Computed values

We ran PBEsol on HSE06 geometries on Mg on Si's site next to N on O's site in alpha-quartz SiO2 (space group P3221) (charge +2, spin 1/2, about C1 symmetry, nucleus: O with 2 Si at 1.60 to 1.63 Å, 3.7 Å from the atom with the most spin) and found that its isotropic ¹⁷O hyperfine coupling a is -2.77 MHz, its axial ¹⁷O hyperfine coupling b (A∥ = a + 2b) is -0.50 MHz, its quadrupole coupling eQVzz/h of ¹⁷O is -5.28 MHz and its net spin on the atom (in its Voronoi cell) is 0.002 electrons.